URb₂Br₄F₂ in C2/m, no. 12 | r2SCAN+U | formation enthalpy -2.5 eV atom⁻¹
NH₄AgCl₃ in P4̄m2, no. 115 | r²SCAN | formation enthalpy -0.6 eV atom⁻¹
dicesium pentafluoroaluminate in Pmn2₁, no. 31 | r²SCAN | formation enthalpy -3.5 eV atom⁻¹
Sc3MgAu2 in Pmc21 | r²SCAN | formation enthalpy -0.7 eV atom⁻¹
Zr2GeSiS2 in P-4m2 | r²SCAN | formation enthalpy -1.3 eV atom⁻¹
Al₃Ru₄Ti in I4/mmm, no. 139 | r²SCAN | formation enthalpy -0.8 eV atom⁻¹
C₁₆H₂₆N₂O₇ in P1, no. 1 | r2SCAN+rVV10 | formation enthalpy -0.4 eV atom⁻¹
C₅H₇Br₃N₂ in P2₁/c, no. 14 | r2SCAN+rVV10 | formation enthalpy -0.1 eV atom⁻¹
C12H14O4S3 in P-1 | r2SCAN+rVV10 | formation enthalpy -0.2 eV atom⁻¹
AuNiNb in C2/m, no. 12 | r²SCAN | formation enthalpy -0.2 eV atom⁻¹
Pd5GaSb in P4/mmm | r²SCAN | formation enthalpy -0.5 eV atom⁻¹
AgTa3O8 in P21/c | r²SCAN | formation enthalpy -2.7 eV atom⁻¹
Ta3SeI7 in P63mc | r2SCAN+rVV10 | formation enthalpy -0.6 eV atom⁻¹
Ba2Au6GaAl in C2/m | r²SCAN | formation enthalpy -0.6 eV atom⁻¹
Y5Ni2Se2 in Cmce | r²SCAN | formation enthalpy -1.0 eV atom⁻¹
AlRuSc₂ in P4/mmm, no. 123 | r²SCAN | formation enthalpy -0.6 eV atom⁻¹
Mg₂₃La₆ in Fm3̄m, no. 225 | r²SCAN | formation enthalpy -0.1 eV atom⁻¹
Fr2(HF2)F2 in P4/mmm | r²SCAN | formation enthalpy -2.2 eV atom⁻¹
Sc4PdPtCu2 in R-3m | r²SCAN | formation enthalpy -0.7 eV atom⁻¹
ScLu₁₅O₂₄ in C2, no. 5 | r²SCAN | formation enthalpy -3.9 eV atom⁻¹
Rh3Pt5 in P4/mmm | r²SCAN | formation enthalpy 0.0 eV atom⁻¹
ordered CeTe₀.₅Se₁.₅ in Pma2, no. 28 | r2SCAN+rVV10 | formation enthalpy -1.8 eV atom⁻¹
MgSr₆Ba₁₂ in R3̄, no. 148 | r²SCAN | formation enthalpy 0.0 eV atom⁻¹
Pd5Cu2Al in Pbam | r²SCAN | formation enthalpy -0.4 eV atom⁻¹
mercury polonide in Fm3̄m, no. 225 | r2SCAN+rVV10 | formation enthalpy 0.0 eV atom⁻¹
Zn₄Ni₅Ta in P4/mmm, no. 123 | r²SCAN | formation enthalpy -0.2 eV atom⁻¹
Th₂O₈As₂ in Cm, no. 8 | r²SCAN | formation enthalpy -2.7 eV atom⁻¹
PuNa₂Se₂S in C2/m, no. 12 | r²SCAN | formation enthalpy -1.6 eV atom⁻¹
K2Pu2HfTe6 in C2/m | r2SCAN+rVV10 | formation enthalpy -1.3 eV atom⁻¹
yttrium selenide fluoride in P6̄m2, no. 187 | r²SCAN | formation enthalpy -3.2 eV atom⁻¹
GaPt₂Ni₅Si₂ in P4/mbm, no. 127 | r²SCAN | formation enthalpy -0.4 eV atom⁻¹
IrNiCa₂Sb₂ in Ibam, no. 72 | r²SCAN | formation enthalpy -0.7 eV atom⁻¹